Computed values

crystal & space group & method & remark & result \\
\hline
Ca$_{3}$SrS$_{4}$ & Cmmm & HSE06 hybrid DFT & - & theoretical direct band gap 3.40 eV; theoretical band gap with SOC 3.37 eV \\
GaAuI$_{3}$Br & P1 & r2SCAN with spin–orbit coupling & - & valence-band spin-splitting energy 25 meV; conduction-band spin splitting 9 meV; coefficient α of the linear-in-k spin splitting in the conduction band 0.20 eV Å \\
BaPd3In & Imma & r2SCAN meta-GGA & - & mean atomic volume 23.8 Å³/atom \\
AgPt$_{8}$Y$_{3}$ & R3m & r2SCAN meta-GGA & - & ρ × λ (worst axis) 15.4 ×10⁻¹⁶ Ω m² \\
GaCuTlF$_{6}$ & C2 & r2SCAN+U & - & nearest-neighbour Ga–F distance 1.86 angstrom; nearest-neighbour Cu–F distance 1.94 angstrom; nearest-neighbour Tl–F distance 2.72 angstrom \\
Hf$_{4}$Sc$_{3}$ & P6$_{3}$/m & r2SCAN meta-GGA & - & ε″ (interband, 3 eV) 15; ε″ (interband, 5 eV) 6.1 \\
Zn$_{2}$CeCsBr$_{8}$ & R$\bar{3}$ & r2SCAN+U & - & number of electrons in occupied 5p states per Cs atom 6.0; band center ε_5p − E$_{VBM}$ of occupied Cs states -7.08 eV; number of electrons in occupied 5d states per Ce atom 1.5; number of electrons in occupied 4f states per Ce atom 1.2; band center ε_4f − E$_{VBM}$ of occupied Ce states -0.10 eV; number of electrons in occupied 3d states per Zn atom 10 \\
SmOF & Pnma & r2SCAN shifted to the HSE06 gap & 4f levels left out & threshold energy for direct absorption of 1 per micrometer 7.00 eV; theoretical absorption threshold measured from the band-gap energy 0.28 eV; threshold energy for direct absorption of 10 per micrometer 7.20 eV; α$_{direct}$ at λ = 589 nm 0.00 per μm; ideal solar cell efficiency η (thickness L = 0.5 μm, direct absorption) 0.0 % \\
Y3Pd8In & R3m & r2SCAN meta-GGA & - & theoretical VBM–CBM gap 0.00 eV \\
Pd$_{3}$RuLa$_{2}$Ge$_{4}$ & P$\bar{4}$m2 & r2SCAN meta-GGA & - & lanthanum 5d density of states at the Fermi energy per eV per lanthanum atom 0.59; lanthanum 4f density of states at the Fermi energy per eV per lanthanum atom 0.064; ruthenium 4d density of states at the Fermi energy per eV per ruthenium atom 0.72; palladium 4d density of states at the Fermi energy per eV per palladium atom 0.19; germanium 4s density of states at the Fermi energy per eV per germanium atom 0.042; germanium 4p density of states at the Fermi energy per eV per germanium atom 0.29 \\
NaGeTcO$_{5}$ & C2/c & r2SCAN meta-GGA & - & nearest-neighbour Ge–O distance 1.75 angstrom; nearest-neighbour Tc–O distance 1.87 angstrom; nearest-neighbour Na–O distance 2.41 angstrom \\
Al$_{4}$Ga$_{4}$Zn & I4/mmm & r2SCAN meta-GGA & - & zinc 3d density of states at the Fermi energy per eV per zinc atom 0.016; gallium 4s density of states at the Fermi energy per eV per gallium atom 0.13; gallium 4p density of states at the Fermi energy per eV per gallium atom 0.25; aluminum 3p density of states at the Fermi energy per eV per aluminum atom 0.22 \\
C$_{24}$H$_{21}$F$_{2}$NO$_{3}$ & P1 & r2SCAN+rVV10 & - & energy above hull (E$_{hull}$) 212 meV per atom; cohesive energy of the solid 5.11 eV/atom; density ρ 1.47 g/cm^3 \\
Ti5TaRh6 & Immm & r2SCAN meta-GGA & - & electric field gradient (EFG) V$_{zz}$ at tantalum nuclei 10.9 ×10²¹ V/m²; Ta-site field-gradient asymmetry parameter 0.71; absolute value of the nuclear quadrupole coupling constant of tantalum 832 MHz; highest nuclear quadrupole resonance frequency of tantalum 169 MHz \\
Cu6AmO8Cl & Fm-3m & r2SCAN meta-GGA & - & theoretical VBM–CBM gap 0.00 eV \\
CuPd$_{3}$La$_{2}$ & Pmm2 & r2SCAN meta-GGA & - & elastic stiffness constant C$_{11}$ 95.4 GPa; elastic stiffness constant C$_{12}$ 57.9 GPa; elastic stiffness constant C$_{13}$ 56.4 GPa; elastic stiffness constant C$_{22}$ 135 GPa; elastic stiffness constant C$_{23}$ 114 GPa; elastic stiffness constant C$_{33}$ 134 GPa \\